First-principles data

compound	space group	functional	cell volume per atom [A^3/atom]
K2In2Al3F13	Cmmm	r2SCAN+rVV10	14.1
BaNb₂O₄	#57	DFT (r2SCAN)	14.3